Simulation summary

| compound | space group | system | functional | remark | result |
|---|---|---|---|---|---|
| ZrTeHI | R3m | freestanding sheet, 2 monolayers | HISS | - | calculated minimum direct band gap 1.495 eV; hole eff. mass (directional harmonic avg.) 0.583 m₀ |
| PtPd3Ni4Si8 | Pm | neutral Pd vacancy (site 1 of 3), 32-atom cell | r²SCAN+SOC | - | electronic density of states near the Fermi level (within about 0.4 eV) 0.271 states/eV per atom |
| MnBiS2Cl | Pnma | - | PBEsol | not the ground state | magnetic moment per atom 1.00 μB per atom |
| Au4In | C2/m | neutral point defect In_Au, 30-atom cell, Au-rich growth conditions | HSE06 | doubtful: it includes the strain energy of another functional's geometry | E_form 0.46 eV |
| Rb4In4Po3Te | Cm | - | PBEsol | - | calculated electronic band gap 0.00 eV |
| La2Ir6Zn | P-3m1 | - | r2SCAN | - | E_form -0.38 eV atom⁻¹ |
| Fe4Zn3 | I4/mmm | (101) face, film 8.6 angstroms in thickness | BEEF-vdW | doubtful: it includes the strain energy of another functional's geometry | surface formation energy 1.74 J/m² |
| La2MoO5 | I4/m | - | PBEsol | doubtful: the moment doesn't fit the electron count, so bands are partly filled on this k-mesh | electronic density of states near the Fermi level (within about 0.4 eV) 0.221 states/eV per atom; spin polarisation near the Fermi level 12.39 %; highest spin moment of any atom 0.324 μB |
| Rh4InSn6 | I-42m | - | PBEsol | without LO-TO splitting | highest Γ-point phonon frequency 244 cm-1 |
| GeSiCSn | Pmm2 | (100) face, film 12.6 angstroms in thickness | PET-MAD-S 1.6 (machine-learned potential) | - | surface formation energy 0.90 J/m² |
| RbAuI4O12 | C2 | neutral Au-on-I antisite (site 1 of 2), 36-atom cell | PBEsol | - | net spin magnetic moment per cell 2 μB; highest spin moment of any atom 0.659 μB |
| TaMn | Pm-3m | (110) surface, 8.6 Å film | optB88-vdW | doubtful: it includes the strain energy of another functional's geometry | surface formation energy 3.20 J/m² |